Simulation summary

We ran r2SCAN+rVV10 on MgZr6O12 [R-3] and found that its elongation of the equilibrium shape is 1.03, its flatness of the equilibrium shape is 1, its mean surface energy of the equilibrium shape is 1.34 J/m², its formation energy of a 5 nm particle is -3.438 eV per atom and its sphericity of the equilibrium shape is 0.91. When BaGeF6 [No. 166] is calculated with r2SCAN, the elongation of the equilibrium shape is 1.75, the flatness of the equilibrium shape is 1, the share of the equilibrium shape on its main form of face is 72 %, the mean surface energy of the equilibrium shape is 0.37 J/m², the formation energy of a 5 nm particle is -3.327 eV per atom and the sphericity of the equilibrium shape is 0.87. We ran r2SCAN on β-Sn2P2O7 [P-1] and found that its elongation of the equilibrium shape is 1.436, its flatness of the equilibrium shape is 1.11, its share of the equilibrium shape on its main form of face is 25 %, its mean surface energy of the equilibrium shape is 0.39 J/m², its formation energy of a 5 nm particle is -2.010 eV per atom and its sphericity of the equilibrium shape is 0.89. We ran r2SCAN on MnB4 [Pnnm] and found that its elongation of the equilibrium shape is 1.35, its flatness of the equilibrium shape is 1.22, its share of the equilibrium shape on its main form of face is 49 %, its mean surface energy of the equilibrium shape is 2.542 J/m², its formation energy of a 5 nm particle is -0.083 eV per atom and its sphericity of the equilibrium shape is 0.90.